First-principles data

DFT (r2SCAN) run on (InxAl1−x)2O3 (x = 0.75) [No. 167], substitutionally disordered alloy finished: mean nearest neighbour distances (In–O) = 2.18 Å, mean nearest neighbour distances (Al–O) = 2.00 Å
r2SCAN+rVV10 with HSE06 band edges run on BaSnS3 [No. 62], aluminum replacing tin (Al_Sn) finished: unpaired electrons (charge +1) = 0.00, unpaired electrons (charge 0) = 1, unpaired electrons (charge -1) = 0.00
hybrid DFT (HSE06) run on Ge2SiS4(110) [No. 14], terminated by GeS over S, from the bulk band edges finished: electron affinity = 3.16 eV
DFT (r2SCAN) run on Ag2GaAlO4(10-11) [No. 164], terminated by half a layer of Ga over O finished: surface energy = 1.36 J/m2
r2SCAN+U run on BaV3O8 [P21/m], (001) surface, ending in O over O and V finished: moment within spheres of topmost atoms (V) = 0.04 μB
r2SCAN+U run on Ag2MnTeO6(0001) [No. 146], terminated by Ag over 3 O and Mn, from the bulk band edges finished: ionization energy = 5.19 eV
hybrid DFT (HSE06) run on MgHfN2 [R-3m], (10-14) surface, ending in MgHfN2 over MgHfN2, from the bulk band edges finished: ionization energy = 4.69 eV
DFT (r2SCAN) run on hexagonal MnNiGe [P63/mmc], (0001) surface, ending in half a plane of Mn over NiGe finished: outer atoms move out from slab middle (Mn) = -0.16 Å
hybrid DFT (HSE06) run on Cd2GeSiP4(110) [No. 82], terminated by P over CdGe, from the bulk band edges finished: electron affinity = 3.61 eV
DFT (r2SCAN) run on LaRh3Ga2(11-21) [No. 191], terminated by half a layer of Rh over LaRh2Ga2 finished: work function = 4.08 eV
r2SCAN+rVV10 run on ordered SnSe0.75S0.25(100) [No. 6], terminated by Sn over Se, from the bulk band edges finished: electron affinity = 3.70 eV
DFT (r2SCAN) run on UPb [I41/amd], (001) surface, ending in UPb over UPb finished: moment within spheres of topmost atoms (U) = 2.93 μB
DFT (r2SCAN) run on D022 VNi3(101), terminated by half a layer of Ni over Ni and V finished: surface energy = 3.15 J/m2
r2SCAN+rVV10 with HSE06 band edges run on Zn5Te4S [Imm2], Al on Zn's site, site 4d at 0 0.41 0.05, in the growth that favours it most finished: formation energy with Fermi level in mid gap = 0.61 eV
DFT (r2SCAN) run on CoMn4O8(001) [No. 12], terminated by half a layer of Mn over 4 O finished: work function = 3.79 eV
DFT (r2SCAN) run on CdSbS2Br [C2/m], (101) surface, ending in S over S and Br finished: outer atoms move out from slab middle (S) = -0.01 Å